Simulation summary

Within transition-state theory on r2SCAN+rVV10, the reaction Si-CH3 + H2S → Si-SH + CH4 of one molecule with one Si-CH3 bond in hydrogenated amorphous silicon carbide (SiC:H) with 42% H (modelled as Si40C44H60) (at one 1.89 Å bond picked as typical, with the attacked Si bonded to 4 C, and the leaving C to 3 H and 1 Si at angles of 111°, 111° and 112° to the bond) (remark: not checked against measurements; the glass is a bond-switching model; no tunnelling or back reaction) is found to have a base-10 logarithm of the ZPE-inclusive rate prefactor in s⁻¹ at 900 °C of 13.2.